Computed values

BaLaCd2Sn2 (P-3m1) was studied in hybrid DFT (HSE06) (remark: doubtful: it includes the strain energy of another functional's geometry), where its E_form equals -0.63 eV/atom.